According to r2SCAN meta-GGA, Cu_Sn in rutile stannic oxide (charge -1, 2 unpaired electrons) has a displacement of Cu from the lattice site of 0.00 Å.